Calculated properties

With DFT (PBEsol), we obtain for GaSbTeO₆ [P312] (remark: doubtful) a static dielectric constant of 18.8.
Calculations on wurtzite magnesium selenide [P6₃mc] (+1.5% axial strain in the [112̄0] direction) with DFT-LDA yield an energy relative to the unstrained cell of 0.727 meV/atom and a uniaxial stress, positive in tension of 0.613 GPa.
With HSE06 hybrid DFT, we obtain for AlBN2 [R3m] a theoretical band gap of 4.41 eV.
With DFT (PBEsol), we obtain for Al₅As₃P₂ [R3m] a theoretical band gap of 1.25 eV.
Calculations on Ba2Nb2O7 [C2/m] with BEEF-vdW yield a shear modulus (Hill average) of 16.44 GPa, a Young's modulus (Hill average) of 44.20 GPa, a Poisson's ratio (Hill average) of 0.344, a longitudinal speed of sound in a polycrystal of 4.113 km/s and a transverse speed of sound in a polycrystal of 2.006 km/s.
Calculations on Zn6TaV3O16 [Cm] with r2SCAN meta-GGA (remark: doubtful) yield an electron effective mass of 4.12 electron masses.
With DFT (PBEsol), we obtain for Rb2PtSe2 [Immm] (+3.6% biaxial strain in the (100) plane) a lowest optical phonon at the zone centre (negative if imaginary) of 44.47 cm⁻¹, a mean electronic relative permittivity of 5.902 and a long-wavelength refractive index (mean over directions) of 2.429.
With DFT (PBEsol), we obtain for Ga₇N₂P₂As₃ [R3m] (remark: without LO-TO splitting) a highest zone-center phonon of 578 cm⁻¹.